## Cu8Ga2Si (C2/m)
r²SCAN results
first-neighbor distance r(Cu–Ga): 2.49 Å
first-neighbor distance r(Cu–Si): 2.49 Å
shortest Cu–Cu distance: 2.52 Å

## triclinic C14H16CdN10O8 (P-1, No. 2)
r²SCAN+rVV10 results
first-neighbor distance r(O–H): 0.98 Å
first-neighbor distance r(C–H): 1.08 Å
first-neighbor distance r(C–O): 1.23 Å
shortest N–N distance: 1.31 Å
first-neighbor distance r(C–N): 1.33 Å
shortest C–C distance: 1.38 Å

## Li5PaO5 (C2/m)
r²SCAN results
first-neighbor distance r(Li–O): 1.90 Å
first-neighbor distance r(Pa–O): 2.12 Å

## cubic ZrRhIrSn (F-43m, No. 216)
r²SCAN results
first-neighbor distance r(Rh–Sn): 2.82 Å
first-neighbor distance r(Zr–Ir): 2.82 Å

## monoclinic ordered Mn2Ga0.5Al2.5 (C2/m, No. 12)
r²SCAN results
first-neighbor distance r(Mn–Ga): 2.54 Å
first-neighbor distance r(Mn–Al): 2.57 Å

## tetragonal ordered Ta2W0.5Mo2.5 (P4/mmm, No. 123)
r²SCAN results
first-neighbor distance r(W–Mo): 2.74 Å
first-neighbor distance r(Ta–Mo): 2.77 Å

## tetragonal Cu2CrSiS4 (I-42m, No. 121)
r²SCAN results
first-neighbor distance r(Si–S): 2.13 Å
first-neighbor distance r(Cu–S): 2.30 Å
first-neighbor distance r(Cr–S): 2.41 Å

## monoclinic Ca6IrAu2 (P2_1/c, No. 14)
r²SCAN results
first-neighbor distance r(Ca–Ir): 2.72 Å
first-neighbor distance r(Ca–Au): 3.00 Å

## LiGeSe2 (P-1)
r²SCAN results
first-neighbor distance r(Ge–Se): 2.30 Å
first-neighbor distance r(Li–Se): 2.74 Å

## SrBiNpO6 (P-31c)
r²SCAN results
first-neighbor distance r(Np–O): 2.02 Å
first-neighbor distance r(Bi–O): 2.34 Å
first-neighbor distance r(Sr–O): 2.56 Å

## orthorhombic Mn5Pd6Al (Immm, No. 71)
r²SCAN results
first-neighbor distance r(Pd–Al): 2.63 Å
first-neighbor distance r(Mn–Pd): 2.67 Å

## cubic CaAg4Ga (F-43m, No. 216)
r²SCAN results
shortest Ag–Ag distance: 2.76 Å
first-neighbor distance r(Ag–Ga): 3.24 Å
first-neighbor distance r(Ca–Ag): 3.24 Å

## monoclinic HgHfGeO5 (C2/c, No. 15)
r²SCAN results
first-neighbor distance r(Ge–O): 1.74 Å
first-neighbor distance r(Hf–O): 2.07 Å
first-neighbor distance r(Hg–O): 2.11 Å

## cubic CoRhGa2 (Fm-3m, No. 225)
r²SCAN results
first-neighbor distance r(Co–Ga): 2.55 Å
first-neighbor distance r(Rh–Ga): 2.55 Å

## La2AgZn16 (R3m)
r²SCAN results
shortest Zn–Zn distance: 2.59 Å
first-neighbor distance r(Ag–Zn): 2.67 Å
first-neighbor distance r(La–Zn): 3.11 Å
first-neighbor distance r(La–Ag): 3.20 Å

## orthorhombic Ca3AuGa2 (Cmmm, No. 65)
r²SCAN results
first-neighbor distance r(Ca–Au): 3.09 Å
first-neighbor distance r(Ca–Ga): 3.12 Å